First-principles data

NaCuSe in P4/nmm, uniaxially strained by +2.4% along [110]; GGA-PBEsol; total energy per atom referenced to zero strain: 1.183 meV/atom
TiO2 in Fd-3m, -1.2% biaxial strain in the (001) plane; GFN1-xTB (tight binding); calculated band gap: 3.2 eV; vs observed: unstrained TiO2 (phase not stated): band gap 3.0 eV (bulk)
Tl2As2SnS6 in P-3; SevenNet-0 (machine-learned potential); ΔEf: -0.3 eV/atom
Mn2TiMoO7 in Cm; mBJ; magnetic moment: 0.9 μB per atom
VTaC2 in P4/mmm; r²SCAN; atomic volume: 10 Å³ per atom
Sn2Si4C5Ge in P3m1, +2% biaxial strain in (0001), no Poisson relaxation; LDA; calculated band gap: 0.0 eV
MgCdZn2O4 in Pmm2, -2% (100) biaxial strain; LDA; calculated band gap: 0.8 eV
EuNi2Ge2 in I4/mmm, uniaxially strained by -0.5% along [110]; GGA-PBE (remark: doubtful); average DOS within approximately ±0.2 eV of the Fermi level: 1.320 states/eV per atom; electron spin polarization in an energy window around EF: 45.62 %